Calculated properties

HISS gives oxygen interstitial near the heterointerface of an amorphous SiO2 film on amorphous InGaZnO4 (5.7 Å into the amorphous InGaZnO4 from interface 1, bonded to 1 In + 1 O + 1 Zn at charge +2, bonded to 2 Ga + 1 In + 1 Zn at charge -2, Fermi level at the VBM of amorphous InGaZnO4, against O2 molecules) (remark: one site in one model; not converged with the cell's size; an unsure charge correction; its depth differs with its charge; not checked against measurements) an E^f (q = +2) of -2.32 eV.

harmonic transition-state theory on RPBE//rev-vdW-DF2 predicts that SiH3CH3* → SiH2CH3* + H*, Co/Si-terminated CoSi(100), 3.2 Me-amd nm⁻² precoverage (1.56 nm² cell, Me-amd: N,N'-dimethylacetamidinate) (remark: it may split as it lands; the layer has a lower arrangement that the search missed; the reactant is unbound in this method, so this means little) has a lg(k_fwd/s⁻¹) at 200 °C of 4.8, a lg(k_fwd/s⁻¹) at 300 °C of 6.2 and a lg(k_fwd/s⁻¹) at 400 °C of 7.1.

PBEsol on r2SCAN geometries gives Ge on C's site in Ta2C (P-3m1) (remark: not checked against measurements) a heat of solution of germanium (references: bulk Ge, diamond-phase carbon) of 4.87 eV.

DD-PBE0 on HSE06 geometries predicts that an Y–Ca defect pair (Y(Al)–Ca(Al)) in α-aluminum(III) oxide (charge 0, spin 1/2, about C1 symmetry, nucleus: Al with 6 O at 1.85 to 1.98 Å, 1.87 Å from the atom with the most spin) has an aluminum-27 nuclear quadrupole coupling eQV_zz/h of -1.89 MHz and an atomic spin population (Voronoi partitioning) of -0.007 electrons.

harmonic transition-state theory on RPBE//rev-vdW-DF2 predicts that the surface reaction Al(N(CH3)2)3* -> Al(N(CH3)2)2* + N(CH3)2* on Al3Sc(111) terminated by both Al and Sc, precovered with 7.9 Br per nm² (2.03 nm² cell) (remark: the surface itself rearranges; the layer rearranges into a higher form than its reference, and a lower one may exist; only an estimate, as no saddle converged; may be too fast, as any rise to the separated fragments isn't counted) has a decadic logarithm of the reactive sticking coefficient at 300 °C in the absence of blocking by the layer of -34.9.

optB88-vdW//rev-vdW-DF2 gives the reaction Cu(P(CH3)3)(Cp)* → Cu(P(CH3)3)* + (Cp)* on Al-terminated θ-CuAl2(001) precovered with 3.3 (Cp) per nm² (1.83 nm² cell) (remark: the same calculation in rev-vdW-DF2 missed its lab check on clean surfaces' barriers; the barrier may be far too high, as the path may not begin at the reactant's lowest pose; the surface itself rearranges; the layer rearranges into a higher form than its reference, and a lower one may exist; the search may have missed a lower arrangement of the layer; any barrier to entering the layer is left out) an ETS relative to the gas-phase reactant of -0.63 eV.

RPBE//rev-vdW-DF2 gives the reaction Ti(N(CH3)2)3(Cp)* + H* → Ti(N(CH3)2)3* + CpH* on Si-terminated C54-TiSi2(111) precovered with 13.2 H per nm² (1.82 nm² cell) (remark: the surface itself rearranges; the layer rearranges into a lower form than its reference; the layer has a lower arrangement that the search missed; the search may have missed a lower arrangement of the layer; may include a further rebuilding of the surface; the barrier may be too low, as DFT didn't follow the whole path; only an estimate, as no saddle converged) an activation energy relative to the separately adsorbed reactants of 1.51 eV.

HSE06-D3(BJ)//r2SCAN+rVV10 gives the etch step (*Ge)(*Si)GeCl2 + Cl(g) → (*Ge)GeCl3 + *Si• (Cl• breaking the Ge-Si back bond, from the Ge side; once the site has reacted with 1 Cl2) on Si0.5Ge0.5(100)-(2×1), with one Cl on each dimer atom (at a site where one Ge atom starts bonded to Cl at 2.18, Cl at 2.27, Si at 2.44, Ge at 2.53 Å, 1.22 nm² cell) (remark: this method missed its lab check on barriers; includes the strain of a crowded layer; one random arrangement of the alloy; semilocal DFT tends to lower or remove radicals' barriers; the path was followed in a higher electronic state; the saddle may be that of another motion) an E(TS) − E(adsorbed state) of 0.32 eV and an Eb,rev of 2.16 eV.

r2SCAN+rVV10 gives a C atom (in C2H5Zn; bonded to 2 H, C and Zn) of reacted ZnEt2 (split into C2H5Zn (on Ta) and C2H5 (on Ta)) on bare Ta(110) (coverage 0.81 per nm²) (remark: other products may be lower) a d_min(C–H) of 1.09 Å, a longest C–H bond length of 1.10 Å, a d(C–C) of 1.53 Å, a bonded C–Zn distance of 1.96 Å and a vertical distance above the highest heavy atom of the adsorbate-free surface of 4.2 Å.

r2SCAN meta-GGA predicts that Ir substituting for Ti at the unstable stacking fault for 1/3[-12-10] slip on (10-10) in Ti (titanium) (P6_3/mmc, no. 194) (remark: this method probably overstates the magnetism) has a m_Ir at the fault-plane nearest site of 0.02 μ_B and a magnetic moment of the iridium atom at a site remote from the fault plane of 0.01 μ_B.

r2SCAN ΔSCF on HSE06 geometries gives an O atom (bonded to 1 Al at 1.76 Å, 1 Zn at 2.00 Å and 1 In at 2.11 Å; 2.4 Å from the defect's centre; 1.8 Å into the amorphous InGa3Zn2O8 from the interface) at N on O's site with added H (charge +4; spin moment 2 μB; 0.4 Å into the amorphous InGa3Zn2O8 from the interface) in a stack of amorphous Al2O3 on amorphous InGa3Zn2O8 (remark: atoms' shifts narrowly missed their lab check; one small model of the interface; the mean of any spin-split line; includes a wider rearrangement of the stack; an unsure alignment) a XPS binding-energy shift of O 1s from the same atom's defect-free value of 0.70 eV.

DD-PBE0 on HSE06 geometries gives a Ti–Li defect pair (Ti(Ga)–Li(Ga)) in β-gallium sesquioxide (charge +1, spin 1, on the Ga site with 4 O at a mean 1.84 Å and the Ga site with 6 O at a mean 2.00 Å, about C1 symmetry, nucleus: Ga with 4 O at 1.82 to 1.89 Å, 1.89 Å from the atom with the most spin) (remark: the sign means little, as η is near 1) a ⁶⁹Ga quadrupolar coupling constant CQ of 24.3 MHz.

DD-PBE0 on HSE06 geometries gives O-site Te (Te(O)) in ZnO (zinc monoxide) (charge +1, spin 1/2, about C1 symmetry, nucleus: Zn with 3 O at 1.93 to 1.94 Å and 1 Te at 2.53 Å, 2.53 Å from the atom with the most spin) (remark: the isotropic part lacks core polarization) an isotropic hyperfine coupling constant of ⁶⁷Zn of -8.96 MHz and a b(⁶⁷Zn) (hyperfine convention A∥ = a + 2b) of 3.07 MHz.

HSE06 ΔSCF on r2SCAN geometries gives a Ga atom (with a share of the trapped electrons; neighbours O at 1.86, 1.88 and 1.89 Å; nearest metal In at 2.74 Å; 1.31 Å from the defect) at an O vacancy with one H 3.6 Å away (charge -1; as H on metal; the missing O was bonded to 3 In and 1 Ga; the metals nearest to the vacant site are Ga at 1.3 Å, In at 1.7 Å, In at 2.6 Å, In at 2.6 Å and In at 3.7 Å) in amorphous InGaO_x (In/Ga = 3/1) (remark: not checked against measurements; a learned potential made the glass; metals trap two of the electrons, and in HSE06 such forms are almost never as stable as charge +1; without the cell's charged background, about 0.2 eV higher per unit of positive charge) a Ga 2p binding energy relative to the average for gallium in the defect-free film of -0.12 eV.

optB88-vdW on rev-vdW-DF2 geometries predicts that an ordered monolayer of the alkene C13H27N (Ge-H* + R-CH=CH2 → Ge-CH2CH2R*, R = 11-aminoundecyl) on Ge(100)-(2×1):H with one H per dimer Ge (3.13 molecules per nm², 1 per cell) (remark: this kind of calculation missed its lab check; such changes were mostly too negative) has a Φ_coated − Φ_uncoated (step in E_vac at zero band bending) of -1.32 eV.

r2SCAN on r2SCAN+rVV10 geometries gives an O atom (bonded to C; one of 3 alike) of intact adsorbed W(CO)6 on β-Si3N4 (0001) surface without adsorbates (coverage 0.67 per nm²) (remark: the surface is metastable, as it has a lower form) an initial-state Bader charge of O (no core hole) of -1.15 e, an O Bader charge (core-hole state, incl. hole charge) of -0.70 e and an increase in the adsorbate's Bader electron population with the core hole (an overestimate of the charge transfer) of 0.34.

DFT (PBEsol) predicts that the band of the umbrella of CH3 bonded to Si (3 modes per cell) at the reacting site after the step O-H* + SiMe3(NMe2) → O-SiMe3* + HNMe2 on hydroxylated hexagonal La2O3(0001) surface with 10.0 OH/nm² (1.2 nm² cell) (remark: such values missed their lab check in r2SCAN+rVV10; one of several forms of this termination; the product may have lower forms) has an intensity-weighted band centre (harmonic) of 1203 cm⁻¹.

r2SCAN+rVV10//rev-vdW-DF2 predicts that RhCl(CO)2* on Al-precovered Rh(211), 5.6 Al nm⁻² (1.07 nm² cell) (remark: the same calculation in rev-vdW-DF2 missed its lab check on clean surfaces; a ligand is bound by another atom than usual; an adsorbed state may be short-lived; it may split as it lands; the slab's lower magnetic state isn't used) has a ΔE_ads (negative for stable adsorption) of -4.84 eV and a coverage-induced change in adsorption energy from the clean surface (positive if weaker) of 0.08 eV.

r2SCAN-D4/SMD//B3LYP-D4 with no outer waters gives the formation of [Cu(C7H3NO4)(H2O)]⁻ from [Cu(H2O)4]⁺ and C7H3NO4²⁻ in aqueous solution with release of 3 H2O (ligand, in any protonation state: dipicolinate) (remark: the same calculation in ωB97M-V/SMD missed its lab check; the method's mean absolute error on like measurements is 10.1 log units) a log K for binding at 25 °C of 16.1.

r2SCAN meta-GGA gives Zn2SnO4 (P4122) with substitutional Ce_Zn on 3.12% of Zn sites, 7.7×10²⁰ /cm³ (periodic array of neutral dopants, site beside 4 O, at the undoped r2SCAN lattice) (remark: not checked against measurements; the relaxation didn't fully converge) a mean linear eigenstrain of the cell of 0.535 %, a stress-free strain along c of 0.547 %, a strain normal to the c axis if the cell were allowed to relax of 0.529 %, a lattice strain Δa/a0 normalised by the number of dopant atoms per unit volume of 6.93 Å3 and a calculated bandgap shift caused solely by the dopants' lattice strain of -0.067 eV.

HISS predicts that an O vacancy with added N near the interface of amorphous SiO2 on β-Ga2O3(-201) (1.0 Å into the β-Ga2O3 from interface 1) (remark: one site in one model; not checked against measurements) has a passivation reaction energy (negative if exothermic) exchanging atoms with N2 molecules (Fermi level at mid-gap of β-Ga2O3) of 1.91 eV and a passivation reaction energy (negative if exothermic) from NH3, releasing 3/2 H2 (Fermi level at mid-gap of β-Ga2O3) of 3.14 eV.

TASK on r2SCAN geometries gives InAlP2 (P-4m2) with C on 6.25% of the P sites (1.4×10²¹ cm⁻³) (ordered alloy, periodic array of neutral dopants, at the undoped r2SCAN lattice, no spin-orbit coupling) (remark: not checked against measurements) an E_VBM − EF (pristine host, rigid bands, equal hole concentration) of 0.307 eV and a Fermi-level density of states N(EF) for the same number of holes in rigid host bands of 9e+21 per eV per cm³.

optB86b-vdW predicts that a bilayer of SnSSe (Se-Sn-S from the bottom) on SnSSe (S-Sn-Se from the bottom) in AbC BcA stacking (sites lettered from the bottom, anions in capitals) (remark: not checked against measurements; sensitive to the choice of valence shells) has an energy difference ΔE from the AbC AbC configuration of 21.42 meV per unit cell and a van der Waals gap (distance between facing atomic planes) of 3.152 Å.

LAK ΔSCF on r2SCAN geometries predicts that the nearest metal to an H on metal at an O vacancy holding one H (charge -1; with two electrons trapped on metals) in amorphous In-Ga-Zn oxide (In:Ga:Zn = 2:3:1) (remark: not checked against measurements; a learned potential made the glass; most sites may ionize in a larger cell; some sites aren't minima in HSE06; some sites include a lasting rearrangement of the glass; most sites are probably less stable than at charge +1) has an intersite spread in the chemical shift of the Ga 2p photoelectron binding energy (1σ, restricted to the 21 sites where that atom is Ga) of 0.32 eV.

RPBE//r2SCAN+rVV10 gives the reaction O-H* + SiMe3(NHSiMe3) → O-SiMe3* + SiMe3(NH2) (first ligand exchange) on hydroxylated monoclinic HfO2(-111) with 2.3 terminal and 2.3 bridging OH/nm² (1.31 nm² cell) (remark: r2SCAN+rVV10 missed its lab check on barriers; a higher saddle may lie on the way; other bonds change too; the barrier may be largely the molecule's release from another site) a transition-state energy relative to the separated reactants of 1.77 eV, a backward barrier from the adsorbed products of 1.72 eV and an energetic span δE, max(Ej − Ei) with state j after state i, desorption included of 1.77 eV.

HSE06 on r2SCAN geometries predicts that an In atom (bonded to 6 O; 2.88 Å from the defect) at interstitial H (charge -1; as H on metal; nearest metals In at 1.7 Å, Ga at 2.4 Å, Ga at 2.9 Å, In at 2.9 Å and In at 3.2 Å) in amorphous indium gallium zinc oxide with an atomic ratio of In:Ga:Zn = 3:1:1 (remark: such values missed their lab check, which had only other elements; a learned potential made the glass; usually not the lowest form at this charge) has a ¹¹⁵In NMR quadrupolar coupling parameter C_Q of 288 MHz.

DD-RSH-CAM predicts that Pb-site Fe (Fe(Pb)) in clausthalite (lead monoselenide) (remark: this method missed its lab check) has a stable dopant charge state q (the only one) of 0.00 e.

r2SCAN meta-GGA gives the Zn interstitial (Zn(i)) in GaAs (gallium monoarsenide) (in the lowest form on its migration path) (remark: a rival form or path lies close; this method missed its lab check) a lowest eigenvalue of the elastic dipole tensor in charge state 0 (positive for lattice expansion) of 7.5 eV, an intermediate eigenvalue of the elastic dipole tensor in charge state 0 (positive for lattice expansion) of 7.5 eV and a maximum eigenvalue of the elastic dipole tensor Pij for q = 0 (positive = expansive) of 9.0 eV.

transition-state theory on RPBE//r2SCAN+rVV10 gives the reaction O-H* + O-GaEt2* → (O)2GaEt* + C2H6 (later ligand exchange; following O-H* + GaEt3 → O-GaEt2* + C2H6; the grafted Ga is bonded to two O of the surface) on OH-covered a-InGaZnO4 with 6.9 OH nm⁻² (1.16 nm² cell) (remark: r2SCAN+rVV10 missed its lab check on barriers; a higher saddle may lie on the way; a lower path may exist; one patch of a glass that a learned potential made) a log₁₀ of the first-order rate constant for barrier crossing at 100 °C, in s⁻¹ of -9.6, a log₁₀ of the first-order rate constant for barrier crossing at 200 °C, in s⁻¹ of -5.1, a log₁₀ of the first-order rate constant for barrier crossing at 300 °C, in s⁻¹ of -2.1 and a log₁₀ of the first-order rate constant for barrier crossing at 400 °C, in s⁻¹ of 0.0.

ωB97M-V/C-PCM//B3LYP-D4 gives the aqueous oxidation of the Si-H bond of Si(SiH3)2F-H (a cluster model of silicon) by H2O2 with HCl (3 further explicit waters, etchant at 1 mol/L, its parts already together, multistep oxidation) (remark: this method missed its lab check; in ωB97M-V/SMD it lies below a neighboring minimum, so is no barrier from that side) a relative Gibbs energy of TS1 (Si-O bond forming and H transfer, 25 °C, separated reactants taken as zero) of 68.8 kJ mol⁻¹.

transition-state theory on r2SCAN+rVV10 predicts that the ligand transfer F* + Si(CH3)4 → CH3* + SiF(CH3)3, which hands CH3 to a top Zr atom (originally bonded to 6 F) on amorphous-state ZrF4 (1.39 nm² cell) (remark: this method missed its lab check on barriers; one site of one small amorphous model) has a lg(k/s⁻¹) at 150 °C, reactant already adsorbed of -6.8, a lg(k/s⁻¹) at 250 °C, reactant already adsorbed of -3.3 and a lg(k/s⁻¹) at 350 °C, reactant already adsorbed of -0.9.

DFT (PBEsol) gives the band of the umbrella of CH3 bonded to Si (one mode per cell) at the reacting site before the step SiMe3* → SiMe2* + Me* (earlier: SiMe3(NMe2) dissociates at its bond to NMe2) on clean Ru(0001) surface (1.0 nm² cell) (remark: such values missed their lab check in r2SCAN+rVV10) a harmonic normal-mode frequency of 1174 cm⁻¹.